formula, space group, theory, result
Al3NbNi4, R-3m, r2SCAN, Bader volume averaged over Nb sites 13.2 Å3; Bader volume averaged over Ni sites 16.9 Å3; Bader volume averaged over Al sites 6.5 Å3
steedeite (BH2Mn2NaO11Si3), -, r2SCAN+U, Bader volume averaged over Na sites 8.4 Å3; Bader volume averaged over Mn sites 10.3 Å3; Bader volume averaged over H sites 1.8 Å3; Bader volume averaged over Si sites 2.8 Å3; Bader volume averaged over B sites 1.2 Å3; Bader volume averaged over O sites 15.4 Å3